r2SCAN+rVV10 predicts that a 180° wall with an (110) wall plane in the polar o-phase (Pca2_1) of Zr0.75Hf0.25O2 (with the tetragonal pattern kept and the polar layers shifted by half a cell, cations ordered with one Hf in each 12-atom cell) (remark: not checked against measurements) has a ΔP across the domain wall with O confined to its cation tetrahedron of 107.8 μC/cm² and an interfacial expansion normal to the DW of 7 pm.